non-crystalline Ga-Zn oxide of metal composition Ga:Zn = 5:1, O atom (bonded to 2 Ga and 2 Zn; 3.38 Å from the defect) at interstitial H (charge +1; as a hydroxyl; nearest metals Ga at 2.4 Å, Ga at 2.4 Å, Ga at 2.6 Å, Zn at 2.7 Å and Zn at 3.1 Å)
functional: r2SCAN
remark: such values missed their lab check; a learned potential made the glass
quadrupole coupling C_Q of ¹⁷O: 2.91 MHz
field-gradient asymmetry η: 0.74

BiSbTe3 (P2/m), Sc on Bi's site, an ordered alloy, with the pure elements as reservoirs
functional: rev-vdW-DF2 with HSE06 band edges
remark: an unsure finite-size correction; not checked against measurements
formation energy with Fermi level in mid gap: -2.41 eV
most stable charge with Fermi level in mid gap: 0.00 e